Crystal & Space group & Case & Theory & Remark & Result \\
\hline
SiH$_{3}$Cl* dissociation to SiH$_{2}$Cl* + H* over the hexagonal MoSi$_{2}$(10$\bar{1}$1) surface with Si termination & - & - & harmonic transition-state theory on RPBE//rev-vdW-DF2 & the saddle is mainly another motion than the bond's breaking; further bonds break past the saddle; the reactant is unbound in this method, so this means little & log10(k$_{f}$/s⁻¹) at 200 °C 8.4; log10(k$_{f}$/s⁻¹) at 300 °C 9.0; log10(k$_{f}$/s⁻¹) at 400 °C 9.5 \\
perovskite-type SrTiO$_{3}$ & - & (001) film clamped to the lattice of SrVO3, space group I4cm, pseudocubic axes a ≤ b, single domain at 0 K and fixed strain & DFT-LDA & the same calculation in r2SCAN+rVV10 missed its lab check; the cell is polar, so this may be a frozen ferroelectric's response; omits the quantum motion that keeps real SrTiO3 non-polar & avg. static dielectric constant κ 95.3; static out-of-plane permittivity 92.1; a-axis static dielectric constant 96.9; zero-frequency dielectric constant for E ∥ b 96.9; static relative permittivity along the c axis 92.1 \\
V_O in TiN(001)/a-ZrO$_{2}$/TiN(001) with 5.2×10¹⁴ cm⁻² extra O & - & distance to the outermost electrode plane 4.1 Å, interface 1, in am-ZrO$_{2}$, coordination 3 Zr, sheet density 8.6×10¹³ cm⁻² & LAK & one site in one model; only metastable here; includes a wider rearrangement of the stack; not checked against measurements & formation energy with E$_{F}$ at the electrode Fermi level, relative to O$_{2}$ molecules 4.73 eV; electrode scavenging energy for this O, substituting an interior N that is pushed to or towards the interface, negative if favorable 4.77 eV; ΔE(O at this site + existing V_N in electrode → O on the N site), negative if downhill 0.11 eV; ΔE for O transfer from this site to the nearest interface (negative = exothermic) 3.75 eV \\
molybdenum (Mo) & #229 & [001] step on the (110) surface, no reconstruction, monolayer-high & LDA on rescaled PBEsol geometries & not checked against measurements; not resolved from the numerical error & inverse-square step repulsion constant A (A/w² contribution to the step energy per length at separation w) -146 meV Å \\
a-InGaZnO$_{4}$ model prepared by cooling at 270 K/ps & - & O atom (bonded to 2 In and 1 Zn; 3.05 Å from the defect) at interstitial H (charge -1; as H on metal; nearest metals Ga at 1.6 Å, Ga at 2.3 Å, In at 2.5 Å, Ga at 3.0 Å and Ga at 3.2 Å) & LAK on r2SCAN geometries & such values missed their lab check; a learned potential made the glass; usually not the lowest form at this charge & oxygen-17 quadrupolar coupling C_Q 5.53 MHz \\
HfF$_{4}$/a-SiO$_{2}$ with 4.1 surface Si-CH$_{3}$ groups per nm² & - & intact molecule, surface coverage 0.69 nm^-2 & rev-vdW-DF2//r2SCAN+rVV10 & not checked against measurements; one small patch, and a learned potential made the glass & adsorbate binding energy E$_{b}$ (more negative = stronger binding) -0.72 eV \\
gallium(III) arsenide (GaAs) & #216 & As vacancy at the Ga-core 30° Shockley partial, Burgers vector 1/6⟨112⟩, line along ⟨110⟩, glide plane (111), core structure: glide set, with its core atoms paired along the line, one defect per 16.0 Å of line & r²SCAN & not checked against measurements; includes the potential of a charged line, which depends on the cell & ε(+1/-1) − E$_{VBM}$,bulk at the core 0.57 eV \\
single gas-phase pair of neutral Nb and Pd atoms & - & lowest state found, impact parameter b = 0, vs. E$_{cm}$ & scalar-relativistic PBE0 & not checked against measurements & distance of closest approach r$_{0}$ at E = 1 eV 1.814 Å; distance of closest approach r$_{0}$ at E = 3 eV 1.726 Å; distance of closest approach r$_{0}$ at E = 10 eV 1.565 Å; distance of closest approach r$_{0}$ at E = 30 eV 1.372 Å; distance of closest approach r$_{0}$ at E = 100 eV 1.132 Å; distance of closest approach r$_{0}$ at E = 300 eV 0.911 Å \\